formula, symmetry, method, elastic tensor component C44 [GPa], VRH Poisson's ratio
Cu7Ni2, "P-62m, no. 189", EAM (force field), 19.91, 0.371